Calculated properties

When ordered Ga₀.₅Al₀.₅O in R3̄m, rhombohedral is calculated with HSE06 hybrid DFT, the calculated band-gap energy is 0.00 eV.
We ran r2SCAN meta-GGA on Sm₆RuO₁₂ in R3̄, rhombohedral and found that its V/N is 14.5 Å^3/atom.
When Sb₃Se₄ in C2/m, monoclinic is calculated with r2SCAN+rVV10, the magnetic moment is 0.00 Bohr magnetons per atom.
When Co2Ge in Pnma is calculated with r2SCAN meta-GGA, the G is 86 GPa and the E-modulus is 225 GPa.
We ran r2SCAN+U on TiVO4 in P2/c and found that its V/N is 10.0 Å^3/atom.
When Cs₃VF₈ in P6₃mc, hexagonal is calculated with r2SCAN+U, the maximum electromechanical coupling coefficient k_t² is 2.3 %, the maximum longitudinal piezoelectric strain coefficient is 10.1 pC/N, the maximum longitudinal piezoelectric stress coefficient is 0.25 C/m², the maximum effective transverse piezoelectric coefficient e31,f is 0.19 C/m², the largest g_33 over all crystal orientations is 146.7 mV m/N and the largest ratio of the squared effective piezoelectric coefficient e31,f to the absolute permittivity is 0.5 GPa.
When Cu3ZnV4O14 in P1 is calculated with r2SCAN+U, the mass per unit volume is 3.88 g/cm3 and the decomposition energy ΔE_d (compound minus competing phases) is 2 meV atom⁻¹.
When HoAu3Al7 in R-3c is calculated with GGA-PBEsol (remark: 4f moments left out), the magnetic moment is 0.00 Bohr magnetons per atom.